Formula & Space group & System & Method & Result \\
\hline
AgCuSe4Y2 & Pm & under biaxial strain of +2.4% in the (001) plane & MS2 & calculated lowest direct band-gap energy E_dir 1.483 eV \\
Bi2O6Te & Cmce & - & TASK & median photon energy of the optical transitions 8.385 eV \\
AuCuMn2N & P4/mmm & - & BEEF-vdW & volume per atom 13.0 Å³ per atom \\
In2Se3Zr & P2_1/m & - & rev-vdW-DF2 & volume per atom 27.2 Å³ per atom \\
Hf2N6W3Zr & P-62m & - & DFT (PBEsol) & E_form -1.10 eV/atom \\
Li2MgSiTe4 & I-42m & - & r2SCAN-L & calculated bandgap 1.67 eV \\
antifluorite Rb2O & Fm-3m & - & DFT (r2SCAN) & G_H 10.51 GPa; aggregate Young's modulus Y (VRH) 28.02 GPa; C11 63.42 GPa; C12 10.30 GPa; C44 4.99 GPa \\
HgIn4P4Te & R3m & - & hybrid DFT (HSE06) & calculated bandgap 0.35 eV \\
Al3As3Ga3PSb2 & Cm & - & PET-MAD-S 1.6+D3(BJ) (machine-learned potential) & volume per atom 23.9 Å³ per atom \\
ordered Ta0.5Nb0.5As & Imm2 & under biaxial strain of -1.2% in the (001) plane & DFT (PBEsol) & volume per atom 16.9 Å³ per atom \\
AsBaMn2P & I4mm & - & DFT (r2SCAN) & net magnetization 0.81 μB/atom \\
Ta3CrAl2C2 & P3m1 & - & hybrid DFT (HSE06) & E_form -0.38 eV/atom \\